First-principles data

Cu2 Ti1 Zr1 in P4mm / MS-B86bl / density of states within about 0.2 eV of the Fermi energy: 0.632 states/eV per atom / average electron speed at the Fermi level: 4.037 10⁵ m/s
Y3Ag2Ga in P4/mmm / rev-vdW-DF2 / density of states within about 0.2 eV of the Fermi energy: 0.702 states/eV per atom
ZrNi2Si2 in I4/mmm / mBEEF / density of states within about 0.2 eV of the Fermi energy: 0.511 states/eV per atom
Al1 Mg4 in I4/m / PBEsol / density of states within about 0.2 eV of the Fermi energy: 0.413 states/eV per atom / directionally averaged bare plasma frequency: 7.774 eV / Drude ħω_p (ab-plane component): 7.701 eV / ħω_p,c: 7.917 eV / ρ_0λ averaged over transport directions: 9.090 10⁻¹⁶ Ω m² / in-plane ρ_0 × λ (⊥ c): 9.232 10⁻¹⁶ Ω m²
Ag2 Cu1 Rh1 in P4mm / LDA / density of states within about 0.2 eV of the Fermi energy: 1.036 states/eV per atom / average electron speed at the Fermi level: 3.035 10⁵ m/s / maximum site-projected spin moment: 0.000 Bohr magnetons
Mg2PtRhCu4 in I4/mmm / LDA / density of states within about 0.2 eV of the Fermi energy: 0.293 states/eV per atom
Pd2 Re1 in Cmcm / PBEsol / density of states within about 0.2 eV of the Fermi energy: 0.725 states/eV per atom
Cu1 Ti5 in Cmmm / r2SCAN / density of states within about 0.2 eV of the Fermi energy: 1.365 states/eV per atom
Al1 Mo1 V4 in P4/mmm / LAK / density of states within about 0.2 eV of the Fermi energy: 0.773 states/eV per atom
Ga1 Ru1 Sr2 in R3m, biaxially strained by +1.5% in the (0001) plane, cell otherwise fixed / HSE06 / density of states within about 0.2 eV of the Fermi energy: 0.630 states/eV per atom / average electron speed at the Fermi level: 4.921 10⁵ m/s / E(ε) − E(0): 5.548 meV atom⁻¹ / half-trace of the in-plane stress tensor (compression negative): 1.648 GPa
Ag2 Al3 Cu3 in R32, constrained to the Ag2Zn3Al3 lattice / r²SCAN+SOC / density of states within about 0.2 eV of the Fermi energy: 0.307 states/eV per atom
Mo1 S4 Zr1 in Pm, biaxially strained by -1.5% in the (001) plane / TASK / density of states within about 0.2 eV of the Fermi energy: 0.480 states/eV per atom
ScHfTi2O4 in P2/m / PBEsol / density of states within about 0.2 eV of the Fermi energy: 0.492 states/eV per atom / Hill shear modulus: 73.80 GPa / VRH Young's modulus: 199.6 GPa / polycrystalline Poisson's ratio ν (Hill average): 0.352 / longitudinal sound velocity v_l (polycrystalline): 6.459 km s⁻¹ / shear sound speed (polycrystalline): 3.083 km s⁻¹
Hf2TiSe4Te2 in P3m1, +4.5% shear strain between [11-20] and [0001] / rVV10 / density of states within about 0.2 eV of the Fermi energy: 0.281 states/eV per atom / E(ε) − E(0): 1.852 meV atom⁻¹ / τ: 0.496 GPa
Ag5 Pt2 in C2/m / PBEsol / density of states within about 0.2 eV of the Fermi energy: 0.335 states/eV per atom / Hill shear modulus: 46.45 GPa / VRH Young's modulus: 126.8 GPa / polycrystalline Poisson's ratio ν (Hill average): 0.365 / longitudinal sound velocity v_l (polycrystalline): 3.987 km s⁻¹ / shear sound speed (polycrystalline): 1.840 km s⁻¹
Ir1 Nb3 Ru4 in I4/mmm / WC / density of states within about 0.2 eV of the Fermi energy: 1.055 states/eV per atom